DFT results

- CaAu2Bi [Fm-3m]: r2SCAN lightness (L*) 82, a* (CIELAB colour) 6, CIE b* -1, C* value in CIELAB color space 7
- Sc2Co3Pt [R-3m]: r2SCAN lightness (L*) 82, a* (CIELAB colour) 2, CIE b* 5, C* value in CIELAB color space 5
- Al2Pd9Hf [P4/mmm]: r2SCAN lightness (L*) 82, a* (CIELAB colour) -3, CIE b* -3, C* value in CIELAB color space 4
- CuPaGeO [P4/nmm]: r2SCAN lightness (L*) 78, a* (CIELAB colour) -3, CIE b* 13, C* value in CIELAB color space 13
- Al2Mg3Sc2 [Cmmm]: r2SCAN lightness (L*) 86, a* (CIELAB colour) 0.00, CIE b* 2, C* value in CIELAB color space 2
- Bi4AuRh [P4/mmm]: r2SCAN+rVV10 lightness (L*) 81, a* (CIELAB colour) 4, CIE b* -2, C* value in CIELAB color space 4
- ordered Na0.8Li0.2Bi [P4/mmm]: r2SCAN+rVV10 lightness (L*) 88, a* (CIELAB colour) 0.00, CIE b* -1, C* value in CIELAB color space 1
- Ca2IrSi2 [C2/m]: r2SCAN lightness (L*) 72, a* (CIELAB colour) 0.00, CIE b* -1, C* value in CIELAB color space 1
- LaGa2 [I41/amd]: r2SCAN lightness (L*) 74, a* (CIELAB colour) -1, CIE b* 0.00, C* value in CIELAB color space 1
- Sn3Sb2As [I4/mmm]: r2SCAN+rVV10 lightness (L*) 92, a* (CIELAB colour) 0.00, CIE b* -1, C* value in CIELAB color space 1
- PtLa8Se4S3 [R-3m]: r2SCAN+rVV10 lightness (L*) 54, a* (CIELAB colour) 23, CIE b* 10, C* value in CIELAB color space 25
- Pt3Ag2 [P-3m1]: r2SCAN lightness (L*) 84, a* (CIELAB colour) 2, CIE b* 7, C* value in CIELAB color space 7